First-principles data

Task: estimate the r²SCAN+rVV10 result for the etch step F2(g) → F (on a further Si) + F (on its neighbour Si and a further Si), with the surface's Si-Si parted (the first reaction of F2 near the Ge-Si back bond of (*Si)2GeF2; once the site has reacted with 1 F2; Ge in place of the reacting Si atom) on Si(100)-(2×1) passivated with one F per dimer atom (two per dimer) (1.18 nm² cell) (remark: not checked against measurements).
Answer: ΔE_ads before reaction (negative if bound) -0.18 eV and reaction energy from the separated reactants to the product -5.68 eV

Q: What does RPBE//r²SCAN+rVV10 give for the etch step (*O)3SiF + F(g) → (*O)2SiF2 + *O• (F• breaking the Si-O back bond, from the Si side) on α-cristobalite SiO2(101) with 4.9 F per nm² (1.63 nm² cell) (remark: not checked against measurements)?
A: The ΔE_ads before reaction (negative if bound) is -0.20 eV and the reaction energy from the separated reactants to the product is -0.90 eV.

Q: What does HSE06-D3(BJ)//r²SCAN+rVV10 give for the etch step (*Ge)2GeCl2 + Cl2(g) → (*Ge)GeCl3 + *GeCl (Cl2 breaking the Ge-Ge back bond; once the site has reacted with 1 Cl2) on Cl-terminated Si0.5Ge0.5(100)-(2×1) surface with one Cl per dimer atom (at a site where one Ge atom starts bonded to Cl at 2.14, Cl at 2.25, Ge at 2.43, Ge at 2.53 Å, 1.22 nm² cell) (remark: not checked against measurements; includes the strain of a crowded layer; one random arrangement of the alloy)?
A: The ΔE_ads before reaction (negative if bound) is -0.20 eV and the reaction energy from the separated reactants to the product is -2.28 eV.